Task: estimate the r2SCAN result for the (10-11) surface of Sn<sub>4</sub>SbP<sub>2</sub> (space group R-3m, #166) (10.5-Å-thick slab).
Answer: workfunction 4.59 eV

Q: What does PBEsol give for the (0 0 1) surface of La<sub>2</sub>Rh<sub>2</sub>Zn (space group C2/c, #15) (11.5-Å-thick slab)?
A: The electronic density of states near the Fermi level (within about 0.2 eV) is 0.649 states/eV per atom.

Q: What does LDA give for Nb<sub>6</sub>SnSe<sub>8</sub> (space group P-3, #147) (remark: doubtful: the average over energy may be far from the value at the Fermi level itself, and can even change the other way)?
A: The electronic density of states near the Fermi level (within about 0.4 eV) is 0.394 states/eV per atom.

Q: What does optPBE-vdW give for a substitutional indium impurity at the gallium site in AgCuGa (space group P-6m2, #187) (site fraction 1/12) (remark: doubtful)?
A: The electronic density of states near the Fermi level (within about 0.4 eV) is 0.291 states/eV per atom.

Task: estimate the HSE06+D3(BJ) result for a substitutional gallium impurity at the zirconium site in Hf<sub>2</sub>Zr<sub>2</sub>VS<sub>10</sub> (space group C2/m, #12) (site fraction 1/4) (remark: doubtful: it includes the strain energy of another functional's geometry).
Answer: substitution energy 4.76 eV

Task: estimate the PBEsol result for the (1 0 0) surface of MgHf<sub>2</sub>In<sub>3</sub> (space group Cmmm, #65) (8.3-Å-thick slab).
Answer: electronic density of states near the Fermi level (within about 0.2 eV) 0.661 states/eV per atom

Task: estimate the HSE06 result for a neutral Ga interstitial in TiGa (space group P-1) (32-atom cell).
Answer: electronic density of states near the Fermi level (within about 0.4 eV) 0.498 states/eV per atom

Task: estimate the r2SCAN result for MgCdHg<sub>3</sub>Te<sub>5</sub> (space group Imm2, #44).
Answer: volume 35.1 Å3/atom